Calculated properties

| Formula | Symmetry | Case | Functional | Remark | Result |
|---|---|---|---|---|---|
| Pr₁₂Ni₆Sb | Im3̄ | - | r²SCAN | - | ratio of the second-greatest to the greatest of the three principal plasma energies 1; share of sunlight that a flat surface absorbs 42 %; transmittance of daylight through a film 200 nm thick 0.00 %; plasmonic quality −ε1/ε2 at 555 nm 0.02; reflectance at 555 nm 52 %; contrast of the reflectance between polarisations at 555 nm 0 points |
| CsLaZnTe₃ | Cmcm | - | r²SCAN | - | electronic permittivity by r2SCAN 5.84 |
| MgZn₇Se₈ | F4̄3m | - | r2SCAN, harmonic | - | highest phonon by r2SCAN 323 cm⁻¹; lowest phonon among the waves that double the cell (negative if imaginary) by r2SCAN 42 cm⁻¹; ratio of the lowest phonon gap's upper edge to its lower by r2SCAN (1 if there is no gap) 1.274 |
| Cs2Se3 | Cmc21 | - | a photodiode's simulation (drift-diffusion, with HSE06's gap and AMSET on r2SCAN's bands) | - | photodiode bandwidth 0.49 GHz; bandwidth-efficiency product 0.48 GHz; saturation current density 24.8 A/cm²; quantum efficiency at 670 nm 98 % |
| Pd₅Ag₂Sb | I4/mmm | - | PBEsol, harmonic | - | lowest optical phonon at Γ (negative if imaginary) by PBEsol 97 cm⁻¹; highest phonon at Γ without the LO shift by PBEsol 210 cm⁻¹; lowest phonon among the waves that double the cell (negative if imaginary) by PBEsol 11 cm⁻¹; most imaginary phonon (negative, or 0 if there is none) by PBEsol 0 cm⁻¹; top of the phonon spectrum by PBEsol 211 cm⁻¹; mean phonon frequency by PBEsol 130 cm⁻¹ |
| YPd₃S₄ | Pm3̄n | - | linear response in r2SCAN | - | electron-phonon coupling λ 0.61 |
| TlGaTe₂ | I4/mcm | element: Tl | r2SCAN, harmonic | - | lowest optical phonon at Γ (negative if imaginary) by r2SCAN 17 cm⁻¹; highest phonon at Γ without the LO shift by r2SCAN 225 cm⁻¹; lowest phonon among the waves that double the cell (negative if imaginary) by r2SCAN 12 cm⁻¹; most imaginary phonon (negative, or 0 if there is none) by r2SCAN 0 cm⁻¹; top of the phonon spectrum by r2SCAN 225 cm⁻¹; mean phonon frequency by r2SCAN 93 cm⁻¹ |
| Hf₂MnIr | Fm3̄m | - | r²SCAN | - | bulk modulus 203 GPa |
| VO | Pmmn | - | r2SCAN+U | - | bulk modulus 180 GPa |
| UZr₅C₆ | C2/m | - | r2SCAN, harmonic | - | top of the phonon spectrum by r2SCAN 626 cm⁻¹; lowest phonon among the waves that double the cell (negative if imaginary) by r2SCAN 110 cm⁻¹; ratio of the lowest phonon gap's upper edge to its lower (1 if there is no gap) by r2SCAN 1.41; harmonic heat capacity per volume at 298 K by r2SCAN 2.401 MJ/(m³·K) |
| SrHgSn | P63/mmc | - | r2SCAN+rVV10 | - | net magnetic moment 0.0 μB/atom |
| CsLuCdTe₃ | Cmcm | - | HSE06 | without LO-TO splitting | highest zone-center phonon frequency 169 cm-1 |